First-principles data

1. MnIn2TeO8 (#65): r2SCAN+U band gap pressure coefficient 25.2 meV/GPa, calculated change in band gap per unit volumetric strain -4.26 eV, calculated direct band gap deformation potential ∂E_g,dir/∂ln V -4.45 eV, logarithmic volume derivative of the magnetic moment 0.68, inverse volume compressibility 169 GPa
2. zinc aluminum selenide (#121): DFT (r2SCAN) band gap pressure coefficient 84.3 meV/GPa, calculated change in band gap per unit volumetric strain -3.89 eV, calculated direct band gap deformation potential ∂E_g,dir/∂ln V -3.89 eV, inverse volume compressibility 46.1 GPa [experiment: ZnAl2Se4 (defect chalcopyrite, I-4): bulk modulus = 43.7 GPa (second-order Birch-Murnaghan fit, high-pressure X-ray diffraction)]